DFT results

Calculations on a surface Pt atom (bonded to 9 Pt, and to C of the adsorbate; 0.1 Å above the adsorbate-free surface's top heavy atom; one of 2 alike) beside the adsorbed product of the step CoCp(CO)2 → Co(C5H5)(CO)* + CO* on pristine Pt(111) (adsorbed at a surface density of 0.94 × 10¹⁴ per cm²) with RPBE ΔSCF on r²SCAN+rVV10 geometries (remark: its lab check passed, but had no case like this; not fully relaxed in its magnetic state; the product may have lower forms) yield a core-level Pt 4f7/2 binding energy (from the Fermi level, calibrated to one measured line) of 71.49 eV and a core-level Pt 4f7/2 binding-energy shift (relative to the substrate's own line) of 0.43 eV.